Computed values

At the DFT-HSE06 level, YSF (P63/mmc) shows a calculated band gap of 3.6 eV.